Simulation summary

According to transition-state theory on RPBE//r2SCAN+rVV10, the reaction O-WF5* + AcOH → O-WF4(OAc)* + HF (co-reactant's ligand exchange; following O-H* + WF6 → O-WF5* + HF; the grafted W is bonded to one O of the surface) on (101) face of α-cristobalite (SiO<sub>2</sub>) bearing 4.9 single silanols (≡Si–OH) per square nanometre (in-plane supercell area of 1.63 nm²) (remark: r2SCAN+rVV10 missed its lab check on barriers; a lower path may exist) has a log10 k for the surface reaction of the adsorbed reactant (k in s⁻¹, 300 °C) of 0.1 and a log10 k for the surface reaction of the adsorbed reactant (k in s⁻¹, 400 °C) of 1.7.